[r2SCAN] Y6Pt13Al4 [Im-3m], (110) surface, ending in Pt over 4 Pt: work function φ = 4.15 eV
[r2SCAN+rVV10] Cs4TlSbCl12 [I41/amd], (112) surface, ending in Cs2Cl6 over TlSb, from the bulk band edges: electron affinity (EA) = 5.33 eV
[r2SCAN] Ir2B3 [P63/mmc, No. 194], (0001)-oriented surface, top layer half a layer of B, then Ir: work function φ = 5.58 eV
[r2SCAN] ytterbium dirhodium disilicide (YbRh2Si2) [I4/mmm, No. 139]: enthalpy of formation = -1.12 eV atom⁻¹
[HSE06] Mg2Mo3O8 [P63mc], Nb on Mo's site: (0/+) donor level above the valence band = 1.00 eV, (0/+) donor level below the conduction band = 1.99 eV, (−/0) acceptor level above the valence band = 1.78 eV, (−/0) acceptor level below the conduction band = 1.21 eV
[r2SCAN+rVV10 with HSE06 band edges] ordered MgTe0.5Se0.5 [I-42d, No. 122], tellurium-site fluorine (FTe), at the allowed chemical potentials that minimize its formation energy: formation energy (EF = Eg/2) = 1.34 eV
[r2SCAN with HSE06 band edges] stannite copper cadmium tin sulphide [I-42m, No. 121], copper-on-tin antisite (CuSn) (remark: further charges may be stable): unpaired electron count at charge 0 = 1, unpaired electron count at charge -1 = 2
[r2SCAN+rVV10 with HSE06 band edges] C16H12N2O8 [P-1], Cl on O's site, site 2i at 0.31 0.17 0.72, in equilibrium with the phases into which the crystal would decompose: E_f(q = +1, EF = E_VBM) = -0.14 eV, E_f(q = 0, EF = E_VBM) = 0.88 eV, E_f(q = -1, EF = E_VBM) = 3.99 eV